r2SCAN run on Zr₂HfGeO₈ (I4̄2m) finished: density = 7.11 g/cm³, energy above competing phases = 5 meV/atom, cohesive energy = 6.98 eV/atom
r2SCAN run on Al₅RhNiMg (P31m) finished: density = 4.45 g/cm³, energy above competing phases = 51 meV/atom, cohesive energy = 4.23 eV/atom, states at Fermi level = 0.19 per eV per atom
r2SCAN+U run on CuNaO₂ (Pmmn) finished: density = 4.36 g/cm³, energy above competing phases = 5 meV/atom
r2SCAN run on BeAg₂Pt₂ (P6₃/mmc) finished: density = 13.95 g/cm³, cohesive energy = 4.50 eV/atom, states at Fermi level = 0.33 per eV per atom
r2SCAN+rVV10 run on ordered ZnSb₀.₅As₀.₅ (P2₁2₁2₁) finished: density = 6.31 g/cm³, energy above competing phases = 43 meV/atom, cohesive energy = 2.41 eV/atom
r2SCAN run on HfTm₂N₃ (Immm) finished: density = 12.06 g/cm³, energy above competing phases = 10 meV/atom, states at Fermi level = 0.17 per eV per atom
r2SCAN run on Ir₂RhHf (P4/mmm) finished: density = 18.22 g/cm³, energy above competing phases = -2 meV/atom, cohesive energy = 7.36 eV/atom, states at Fermi level = 0.68 per eV per atom
r2SCAN run on Hf₄C₃ (R3̄m) finished: density = 12.53 g/cm³, energy above competing phases = 54 meV/atom, cohesive energy = 7.88 eV/atom, states at Fermi level = 0.40 per eV per atom
r2SCAN run on NbTiCrO₆ (P3) finished: density = 5.11 g/cm³, energy above competing phases = 36 meV/atom, cohesive energy = 6.40 eV/atom
r2SCAN run on PbAuLa (P6₃mc) finished: density = 11.00 g/cm³, energy above competing phases = 39 meV/atom, cohesive energy = 4.23 eV/atom, states at Fermi level = 0.06 per eV per atom
r2SCAN run on Co₅Mn₃TaHfSb₅ (Imm2) finished: density = 9.15 g/cm³, cohesive energy = 4.31 eV/atom, states at Fermi level = 0.379 per eV per atom
r2SCAN run on Ti₄MgB₄N₃ (P3̄m1) finished: density = 4.56 g/cm³, energy above competing phases = 86 meV/atom, cohesive energy = 6.28 eV/atom, states at Fermi level = 0.30 per eV per atom
r2SCAN run on Cu₄YCa₃O₈ (I4/mmm) finished: density = 5.23 g/cm³, energy above competing phases = 43 meV/atom, cohesive energy = 5.16 eV/atom, states at Fermi level = 0.11 per eV per atom
r2SCAN run on MoTa₄C₄ (I4/m) finished: density = 13.46 g/cm³, energy above competing phases = -10 meV/atom, cohesive energy = 8.17 eV/atom, states at Fermi level = 0.24 per eV per atom
r2SCAN run on HfKSb (P4/nmm) finished: density = 6.00 g/cm³, energy above competing phases = 172 meV/atom, cohesive energy = 3.68 eV/atom, states at Fermi level = 0.49 per eV per atom
r2SCAN run on ReTiC₂ (P6₃/mmc) finished: density = 10.78 g/cm³, energy above competing phases = 203 meV/atom, cohesive energy = 7.18 eV/atom, states at Fermi level = 0.60 per eV per atom